Calculated properties

Formula & Symmetry & Theory & Onset of strong absorption (10 per μm) [eV] & Reflectance at 589 nm [%] & Refractive index at 589 nm & Extinction coefficient at 589 nm & Refractive index at 193 nm & Extinction coefficient at 193 nm \\
\hline
YSeH & P6̄m2 & HSEsol & 3.590 & 24.47 & 2.958 & 0.000 & 2.153 & 2.477 \\
Sn₂SeTe & Cm & hybrid DFT (HSE06) & 1.467 & 52.42 & 5.439 & 2.064 & 0.944 & 2.122 \\